NaLi5Ba3Fe3Al3As8P (Pmmn, #59); r2SCAN; volume 20.7 Å³ per atom